Calculated properties

PBEsol predicts that Hf2Zr5TaON7 (P1) (far pair) (remark: doubtful: the reference from which the result counts may be unsound) has a defect pairing energy (negative when pairing is favourable) of 0.260 eV. DD-r2SCANH predicts that Ba substituting for La in LaInO3 (P63/mmc) (1 in 6) has a net spin magnetization integrated over the cell of 1 Bohr magnetons and a maximum local spin moment of 0.118 Bohr magnetons. BEEF-vdW gives a neutral C interstitial in BaCuZn2 (R-3m) (32-atom cell) an average DOS within approximately ±0.4 eV of the Fermi level of 0.583 states/eV per atom. PBEsol predicts that the (100) facet of RhPt2B (Pmmn) (5.6 Å film) (remark: doubtful: the cells may differ in a second way, such as a distortion that only some of them made, so their differences needn't come from the stated change) has a workfunction of 5.29 eV. r2SCAN predicts that a strontium dopant on a barium site (SrBa) in NaBaNb2O6 (P4/mmm) (25% Sr) has a cell length a of 5.683 Å, a cell length c of 4.025 Å, an average of the 12 shortest interatomic distances from the doping site of 2.803 Å and a volume change per atom of -0.647 %. PBEsol gives a boron dopant on a carbon site (BC) in HgCoC4N4Se4 (I-4) (25% B) a net spin magnetization integrated over the cell of 4 Bohr magnetons and a maximum local spin moment of 2.416 Bohr magnetons. HSE12s gives the (100) surface of La5IrGa2 (Pbam) (7.9 Å film) a calculated VBM–CBM gap of 0.00 eV. r2SCAN predicts that Zr2Ru3NiSiGe2 (Pm) has an elastic-constant Debye temperature TD of 353.6 K. r2SCAN predicts that a zinc dopant on a nickel site (ZnNi) (site 5 of 5) in PtNi12Sb3 (P4/mmm) (4.17% Zn) has an average DOS within approximately ±0.4 eV of the Fermi level of 1.059 states/eV per atom. DD-PBE0 predicts that Cd substituting for Zn in CuZnGaSe3 (Cm) (1 in 6) has a calculated largest Eg near the Fermi energy of 0.810 eV and a calculated energy separation between the highest filled and lowest empty states of 0.810 eV. HSE06 gives the (010) facet of ordered Ta0.5Nb0.5W3 (Imm2) (11.2 Å film) (remark: doubtful: it includes the strain energy of another functional's geometry) an E_surf of 3.51 J/m2. r2SCAN predicts that a slab model of the (110) surface of Cd2ZnSe3 (about 8 Å thick ({21-30} on the underlying hexagonal axes), with Te for the outermost Se) has an EA of 3.81 eV. LDA gives Ca6SnSiNF (F-43m) an elastic-constant Debye temperature TD of 448.1 K and a median energy of optical transitions of 1.815 eV. HSE06 gives a neutral iron-on-germanium antisite defect (FeGe) in La2Fe2GeSi (P4mm) (24-atom cell, from the pure elements) (remark: doubtful: it includes the strain energy of another functional's geometry) a defect formation enthalpy ΔHf of -5.85 eV. r2SCAN predicts that the (001) facet of Y6Rh5Ga (Immm) (7.2 Å film) has a workfunction of 3.54 eV. PBEsol predicts that MgYAgCu (F-43m) has an average DOS within approximately ±0.4 eV of the Fermi level of 0.647 states/eV per atom.